Simulation summary

Q: What does DFT (LDA) give for MgGa2SnN4 (space group I-42m)?
A: The calculated max. energy gap near E_F is 1.285 eV and the calculated energy gap between occupied and unoccupied states is 1.285 eV.